Computed values

With PBE+D3(BJ), we obtain for S3Se3Sn2Zr (space group P3m1, No. 156) a volume per atom of 24 Å³/atom.